A (100) thin film of Rh₅Ge₃ (thickness ≈ 14 Å, Pt substituted for the outermost Rh) was studied in HSE06, where its work function equals 4.79 eV.

A neutral P vacancy (site 3 of 4) in P (space group Amm2) (24-atom cell, from the pure elements) was studied in LDA (remark: doubtful: it includes the strain energy of another functional's geometry), where its defect formation energy equals 1.86 eV.